Calculations on zinc-blende AlAs (F-43m) (face: (1 1 0), atoms: as cut) with a search for surface states (r²SCAN) yield a calculated surface band gap of 1.07 eV. Calculations on Ca₄HfN₄ (P1̄, No. 2) (face: (0 1 -1), atoms: as cut) with a search for surface states (r²SCAN) yield a calculated surface band gap of 1.02 eV. Calculations on SrSiN₂ (P2₁/c, No. 14) (face: (1 0 0), atoms: as cut) with a search for surface states (r²SCAN) yield a calculated surface band gap of 0.77 eV. Calculations on pyroxene CaZnGe₂O₆ (face: (0 1 0)) with a search for surface states (r²SCAN) yield a calculated surface band gap of 3.12 eV.